Calculated properties

Within EAM (force field), Fe2Co2Ni3 in Cmmm is found to have a V/N of 11.3 Å3/atom. Pb4Zn3Te7 in R3m was studied in PET-OMat-S (machine-learned potential), where its V/N equals 32.9 Å3/atom. YPd2Zn3 in P6/mmm was studied in r2SCAN+D3(BJ), where its V/N equals 16.6 Å3/atom. LaNa3Te3 in R-3 was studied in PET-OMAD-S (machine-learned potential), where its V/N equals 34.8 Å3/atom.